Calculated properties

Al4NP2Sb in P-4m2, +1.6% biaxial strain in the (110) plane | PBEsol | softest optical mode frequency at q = 0 (negative if unstable): 59.94 cm⁻¹
SrMgOTe in P63mc | PBEsol | softest optical mode frequency at q = 0 (negative if unstable): 52.77 cm⁻¹ | average high-frequency dielectric constant: 5.009 | direction-averaged n(0): 2.238 | birefringence (n<sub>e</sub> − n<sub>o</sub>): -0.161
SO2 in P1 | HSE06+D3 | softest optical mode frequency at q = 0 (negative if unstable): 35.73 cm⁻¹
rhombohedral AlB<sub>4</sub>P<sub>5</sub> in R3m | PET-OMat-S (machine-learned potential) | softest optical mode frequency at q = 0 (negative if unstable): 102.4 cm⁻¹
hexagonal La<sub>2</sub>NiCuGe<sub>2</sub> in P-6m2 | PET-OMat-S (machine-learned potential) | softest optical mode frequency at q = 0 (negative if unstable): 61.99 cm⁻¹
SiS2 in P21/c | PET-OMAD-S+D3(BJ) (machine-learned potential) | softest optical mode frequency at q = 0 (negative if unstable): 89.21 cm⁻¹
trigonal Pd<sub>2</sub>Ga<sub>3</sub> in P-3m1 | PBEsol | softest optical mode frequency at q = 0 (negative if unstable): 100.1 cm⁻¹
trigonal TiWSe<sub>2</sub>Te<sub>2</sub> in P3m1, cell parameters taken from NbWSe<sub>2</sub>Te<sub>2</sub> | rVV10 | softest optical mode frequency at q = 0 (negative if unstable): 19.51 cm⁻¹
orthorhombic Ra<sub>3</sub>SrO<sub>4</sub> in Cmmm | r2SCAN | softest optical mode frequency at q = 0 (negative if unstable): -63.90 cm⁻¹ | average high-frequency dielectric constant: 3.884 | direction-averaged n(0): 1.971
hexagonal ScZrN in P-6m2 | PET-MAD-S 1.6 (machine-learned potential) | softest optical mode frequency at q = 0 (negative if unstable): 68.19 cm⁻¹
tetragonal BaBiO<sub>2</sub>I in I4mm | r2SCAN | softest optical mode frequency at q = 0 (negative if unstable): 52.69 cm⁻¹
triclinic Ti<sub>4</sub>Ta<sub>4</sub>CrMo in P-1, -3.6% (001) biaxial strain | PBEsol | softest optical mode frequency at q = 0 (negative if unstable): 90.02 cm⁻¹
rock-salt InP in Fm-3m, +1% biaxial strain in the (110) plane | PBEsol | softest optical mode frequency at q = 0 (negative if unstable): 150.7 cm⁻¹
tetragonal Pb<sub>4</sub>SSe<sub>2</sub>Te in P4mm | PBEsol | softest optical mode frequency at q = 0 (negative if unstable): -41.02 cm⁻¹
HfCo4Pt in F-43m | PBEsol | softest optical mode frequency at q = 0 (negative if unstable): 119.0 cm⁻¹
trigonal Te in P3<sub>1</sub>21, ε_[0001] = +1%, uniaxial | HSE06 | softest optical mode frequency at q = 0 (negative if unstable): 83.09 cm⁻¹
trigonal BiSBr in P3m1 | SevenNet-0+D3(BJ) (machine-learned potential) | softest optical mode frequency at q = 0 (negative if unstable): 66.31 cm⁻¹
tetragonal BeAu<sub>2</sub>SnS<sub>4</sub> in I-4 | PET-OMat-S (machine-learned potential) | softest optical mode frequency at q = 0 (negative if unstable): -36.76 cm⁻¹
Hf2TiPt9 in P-3m1, -2.25% biaxial strain in the (0001) plane, other dimensions held | PBEsol | softest optical mode frequency at q = 0 (negative if unstable): 80.62 cm⁻¹
hexagonal TiN in P-62m | GFN1-xTB (tight binding) | softest optical mode frequency at q = 0 (negative if unstable): 157.3 cm⁻¹
Mn<sub>2</sub>GaC MAX phase | PBEsol | softest optical mode frequency at q = 0 (negative if unstable): 94.04 cm⁻¹
hexagonal Sc<sub>3</sub>Au<sub>2</sub>Sn<sub>3</sub> in P-62m | PET-OMat-S (machine-learned potential) | softest optical mode frequency at q = 0 (negative if unstable): 59.94 cm⁻¹
TaNbCu3Al3 in P4mm, -3% biaxial strain in the (001) plane | PET-OMAD-S (machine-learned potential) | softest optical mode frequency at q = 0 (negative if unstable): 91.37 cm⁻¹
L12 Ni3Sn in Pm-3m, -1.5% biaxial strain in the (001) plane | PET-MAD-S 1.6 (machine-learned potential) | softest optical mode frequency at q = 0 (negative if unstable): 149.8 cm⁻¹
tetragonal NaCuZnSnSe<sub>4</sub> in I-4 | SOGGA | softest optical mode frequency at q = 0 (negative if unstable): 41.65 cm⁻¹
hexagonal NbIrCo in P6<sub>3</sub>/mmc, at 4 GPa | PBEsol | softest optical mode frequency at q = 0 (negative if unstable): 112.8 cm⁻¹
cubic ScCu<sub>5</sub> in F-43m | PBEsol | softest optical mode frequency at q = 0 (negative if unstable): 92.04 cm⁻¹ | λ: 0.383 | 300 K electron mean free path: 6.135 nm
rhombohedral AuSbF<sub>6</sub> in R-3 | BLYP | softest optical mode frequency at q = 0 (negative if unstable): 61.24 cm⁻¹
monoclinic CdHgZn<sub>2</sub>S<sub>4</sub> in Cm, ε_[010] = -0.75%, uniaxial | r2SCAN | softest optical mode frequency at q = 0 (negative if unstable): 25.61 cm⁻¹ | average high-frequency dielectric constant: 6.104 | direction-averaged n(0): 2.471
rhombohedral NaBiSSe in R3m | PBEsol | softest optical mode frequency at q = 0 (negative if unstable): 83.00 cm⁻¹ | average high-frequency dielectric constant: 9.653 | mean κ<sub>lat</sub> (T = 300 K): 1.561 W m⁻¹ K⁻¹ | in-plane (⊥ c) lattice thermal conductivity at 300 K: 1.913 W m⁻¹ K⁻¹ | lattice contribution to the c-axis thermal conductivity at 300 K: 0.857 W m⁻¹ K⁻¹ | average lattice thermal conductivity of the isotopically pure crystal at 300 K: 1.564 W m⁻¹ K⁻¹
rhombohedral V<sub>2</sub>IrC in R3m, ε_[11-20] = +1%, uniaxial | PET-OMat-S (machine-learned potential) | softest optical mode frequency at q = 0 (negative if unstable): 119.9 cm⁻¹
trigonal Eu<sub>3</sub>Mg<sub>2</sub>Cu<sub>2</sub>P<sub>4</sub> in P-3m1 | PBEsol | softest optical mode frequency at q = 0 (negative if unstable): 60.01 cm⁻¹